Simulation summary

1. monoclinic NiPt6Cu5 [#10]: DFT (r2SCAN) ⟨V_Bader⟩(Ni) 9.9 Å^3, ⟨V_Bader⟩(Pt) 16.8 Å^3, ⟨V_Bader⟩(Cu) 10.0 Å^3
2. orthorhombic Ti5Nb3 [#25]: DFT (r2SCAN) ⟨V_Bader⟩(Ti) 15.1 Å^3, ⟨V_Bader⟩(Nb) 22.0 Å^3
3. monoclinic C17H16O3 [#4]: r2SCAN+rVV10 ⟨V_Bader⟩(C) 10.2 Å^3, ⟨V_Bader⟩(H) 6.2 Å^3, ⟨V_Bader⟩(O) 15.9 Å^3
4. orthorhombic Ta3InC [#63]: DFT (r2SCAN) ⟨V_Bader⟩(Ta) 16.1 Å^3, ⟨V_Bader⟩(In) 20.9 Å^3, ⟨V_Bader⟩(C) 11.2 Å^3
5. normal spinel MgAl2O4: DFT (r2SCAN) ⟨V_Bader⟩(Mg) 5.0 Å^3, ⟨V_Bader⟩(Al) 3.2 Å^3, ⟨V_Bader⟩(O) 13.7 Å^3
6. trigonal SrMnF6 [#163]: r2SCAN+U ⟨V_Bader⟩(Sr) 17.8 Å^3, ⟨V_Bader⟩(Mn) 6.1 Å^3, ⟨V_Bader⟩(F) 15.2 Å^3
7. cubic MnCu3 [#221]: DFT (r2SCAN) ⟨V_Bader⟩(Mn) 11.2 Å^3, ⟨V_Bader⟩(Cu) 12.8 Å^3
8. monoclinic Bi2MgTiO6 [#14]: DFT (r2SCAN) ⟨V_Bader⟩(Bi) 16.5 Å^3, ⟨V_Bader⟩(Mg) 4.6 Å^3, ⟨V_Bader⟩(Ti) 6.8 Å^3, ⟨V_Bader⟩(O) 12.7 Å^3
9. orthorhombic LiCeSi2 [#62]: DFT (r2SCAN) ⟨V_Bader⟩(Li) 3.6 Å^3, ⟨V_Bader⟩(Ce) 22.5 Å^3, ⟨V_Bader⟩(Si) 27.1 Å^3
10. K3OCl [Pnma]: r2SCAN+rVV10 ⟨V_Bader⟩(K) 22.7 Å^3, ⟨V_Bader⟩(O) 21.9 Å^3, ⟨V_Bader⟩(Cl) 40.6 Å^3
11. Cs4RbCd3F12 [Im-3m]: DFT (r2SCAN) ⟨V_Bader⟩(Cs) 34.4 Å^3, ⟨V_Bader⟩(Rb) 21.4 Å^3, ⟨V_Bader⟩(Cd) 13.8 Å^3, ⟨V_Bader⟩(F) 15.8 Å^3
12. orthorhombic Ti7P2S2 [#44]: DFT (r2SCAN) ⟨V_Bader⟩(Ti) 11.6 Å^3, ⟨V_Bader⟩(P) 21.0 Å^3, ⟨V_Bader⟩(S) 19.1 Å^3
13. cubic VCoIrAl [#216]: DFT (r2SCAN) ⟨V_Bader⟩(V) 9.1 Å^3, ⟨V_Bader⟩(Co) 13.2 Å^3, ⟨V_Bader⟩(Ir) 24.5 Å^3, ⟨V_Bader⟩(Al) 5.0 Å^3
14. trigonal BiFeSbO6 [#149]: r2SCAN+U ⟨V_Bader⟩(Bi) 16.1 Å^3, ⟨V_Bader⟩(Fe) 7.3 Å^3, ⟨V_Bader⟩(Sb) 9.0 Å^3, ⟨V_Bader⟩(O) 13.4 Å^3
15. tetragonal LaTcNiSi2 [#119]: DFT (r2SCAN) ⟨V_Bader⟩(La) 20.5 Å^3, ⟨V_Bader⟩(Tc) 19.2 Å^3, ⟨V_Bader⟩(Ni) 14.2 Å^3, ⟨V_Bader⟩(Si) 16.4 Å^3
16. Sc2In3 [P4/m]: DFT (r2SCAN) ⟨V_Bader⟩(Sc) 13.6 Å^3, ⟨V_Bader⟩(In) 28.6 Å^3
17. tetragonal YAsS [#129]: DFT (r2SCAN) ⟨V_Bader⟩(Y) 14.2 Å^3, ⟨V_Bader⟩(As) 22.6 Å^3, ⟨V_Bader⟩(S) 25.2 Å^3
18. monoclinic NbOI2Cl [#5]: r2SCAN+rVV10 ⟨V_Bader⟩(Nb) 11.7 Å^3, ⟨V_Bader⟩(O) 14.8 Å^3, ⟨V_Bader⟩(I) 44.4 Å^3, ⟨V_Bader⟩(Cl) 28.8 Å^3
19. orthorhombic Rb2TiO3 [#63]: DFT (r2SCAN) ⟨V_Bader⟩(Rb) 24.0 Å^3, ⟨V_Bader⟩(Ti) 7.7 Å^3, ⟨V_Bader⟩(O) 16.3 Å^3
20. triclinic Ca13Rh2 [#2]: DFT (r2SCAN) ⟨V_Bader⟩(Ca) 31.8 Å^3, ⟨V_Bader⟩(Rh) 72.8 Å^3
21. tetragonal Y2ZrIn [#123]: DFT (r2SCAN) ⟨V_Bader⟩(Y) 19.9 Å^3, ⟨V_Bader⟩(Zr) 29.5 Å^3, ⟨V_Bader⟩(In) 38.1 Å^3
22. trigonal In2GeF6 [#164]: DFT (r2SCAN) ⟨V_Bader⟩(In) 26.1 Å^3, ⟨V_Bader⟩(Ge) 5.5 Å^3, ⟨V_Bader⟩(F) 14.2 Å^3
23. tetragonal Y2TiIr4Ge3 [#115]: DFT (r2SCAN) ⟨V_Bader⟩(Y) 15.0 Å^3, ⟨V_Bader⟩(Ti) 10.4 Å^3, ⟨V_Bader⟩(Ir) 23.2 Å^3, ⟨V_Bader⟩(Ge) 15.2 Å^3
24. rhombohedral CoRh2TiO6 [#146]: r2SCAN+U ⟨V_Bader⟩(Co) 8.9 Å^3, ⟨V_Bader⟩(Rh) 11.8 Å^3, ⟨V_Bader⟩(Ti) 7.0 Å^3, ⟨V_Bader⟩(O) 10.8 Å^3
25. tetragonal Ca2PdPt3As4 [#115]: DFT (r2SCAN) ⟨V_Bader⟩(Ca) 13.9 Å^3, ⟨V_Bader⟩(Pd) 19.4 Å^3, ⟨V_Bader⟩(Pt) 23.2 Å^3, ⟨V_Bader⟩(As) 18.8 Å^3
26. kagome-staircase Ni3V2O8: r2SCAN+U ⟨V_Bader⟩(Ni) 8.5 Å^3, ⟨V_Bader⟩(V) 7.4 Å^3, ⟨V_Bader⟩(O) 12.3 Å^3
27. orthorhombic Ba2BeSb2 [#72]: r2SCAN+rVV10 ⟨V_Bader⟩(Ba) 30.5 Å^3, ⟨V_Bader⟩(Be) 4.7 Å^3, ⟨V_Bader⟩(Sb) 51.5 Å^3
28. Nb3SeI6Br [P3m1]: r2SCAN+rVV10 ⟨V_Bader⟩(Nb) 15.3 Å^3, ⟨V_Bader⟩(Se) 28.5 Å^3, ⟨V_Bader⟩(I) 38.4 Å^3, ⟨V_Bader⟩(Br) 32.2 Å^3
29. cubic ScMgIrCu [#216]: DFT (r2SCAN) ⟨V_Bader⟩(Sc) 10.1 Å^3, ⟨V_Bader⟩(Mg) 5.4 Å^3, ⟨V_Bader⟩(Ir) 29.8 Å^3, ⟨V_Bader⟩(Cu) 18.1 Å^3
30. monoclinic Ca3Ni4Ge2 [#12]: DFT (r2SCAN) ⟨V_Bader⟩(Ca) 14.3 Å^3, ⟨V_Bader⟩(Ni) 18.7 Å^3, ⟨V_Bader⟩(Ge) 23.1 Å^3
31. orthorhombic Mg2Zn2In [#65]: DFT (r2SCAN) ⟨V_Bader⟩(Mg) 7.1 Å^3, ⟨V_Bader⟩(Zn) 23.3 Å^3, ⟨V_Bader⟩(In) 34.5 Å^3
32. Cu3Mn3S8 [R-3m]: DFT (r2SCAN) ⟨V_Bader⟩(Cu) 12.3 Å^3, ⟨V_Bader⟩(Mn) 9.3 Å^3, ⟨V_Bader⟩(S) 21.4 Å^3